Task: estimate the r²SCAN result for KCdIrCl₆ (No. 5).
Answer: average volume per atom 27.9 Å^3/atom

Task: estimate the r²SCAN result for the Ga_Sb× defect in GaGe₂Sb (No. 122) (32-site supercell).
Answer: density of states within about 0.4 eV of the Fermi energy 0.169 states/eV per atom